DFT results

Calculations on tetragonal inverse spinel Mg2SnO4 (T/K = 600) with r²SCAN yield an ω at 50% κph accumulation (100 nm grains) of 79 cm^-1 and an ω at 90% κph accumulation (100 nm grains) of 212 cm^-1.